IrWO6 [R-3, no. 148]; DFT (r2SCAN); net moment: 0.00 μB per atom
NiPd6Sb [Fm-3m, no. 225]; DFT (r2SCAN); density: 11.18 g/cm³; cohesive energy: 4.17 eV/atom; states at Fermi level: 0.60 per eV per atom
ZrFeP [Pnma, no. 62]; DFT (r2SCAN); net moment: 0.00 μB per atom
W4ON5 [Cm, no. 8]; hybrid DFT (HSE06); volume: 11.0 Å³ per atom
NaFeGa4O8(100) surface [Pm, no. 6]; r2SCAN+U; surface energy: 1.24 J/m²
BaCo2GeO6 [R-3c]; r2SCAN+U; net moment: 0.00 μB per atom
ZrFe5Ge [P6_3/mmc, no. 194]; DFT (r2SCAN); net moment: 0.00 μB per atom
GaMoSbSe5 [P-3, no. 147]; r2SCAN+rVV10; energy above competing phases: 65 meV/atom; cohesive energy: 3.69 eV/atom; states at Fermi level: 0.08 per eV per atom
V2Cr3Si [P2/m, no. 10]; DFT (r2SCAN); volume: 12.3 Å³ per atom
Ba3B19O7 [Pmn2_1, no. 31]; DFT (r2SCAN); shear modulus: 129 GPa; Young's modulus: 301 GPa
ThIrCu(102) surface [Pnma, no. 62]; DFT (r2SCAN); surface energy: 1.42 J/m²
dimolybdenum carbide [Pnnm, no. 58]; DFT (r2SCAN); energy of formation: -0.13 eV per atom [experimental value: Mo2C (hexagonal, P63/mmc): formation enthalpy -11 kcal/mol]
LiGdHfO4 [Pnma, no. 62]; DFT (r2SCAN) (remark: the magnetic order is undecided); largest atomic moment: 6.85 μB; magnetisation: 0.00 T; lead of parallel spins over the best other order: 0.0 meV per magnetic atom
Ho2CrO5 [Pnma]; r2SCAN+U (remark: 4f levels left out); computed band gap: 1.29 eV
Zn2S3 [I4_1/amd, no. 141]; r2SCAN+rVV10; energy of formation: -0.71 eV per atom
B3 beryllium selenide; hybrid DFT (HSE06); computed least direct gap: 5.38 eV [experimental value: smallest direct gap 5.5 eV (zincblende, direct gap at zone centre)]